Computed values

[r2SCAN molecular dynamics] pristine Mo(110) after an uptake of 3.6 Br atoms nm⁻², recoil ejection of Br from the surface, outward normal impulse on an outermost bromine atom bound to the surface via 3 molybdenum neighbors, 0.84 nm² simulation cell at 0 K (remark: not checked against measurements): outward kinetic energy of escaped bromine (estimated, 4.458 eV recoil) = 0.17 eV, outward kinetic energy of escaped bromine (estimated, 6.124 eV recoil) = 1.86 eV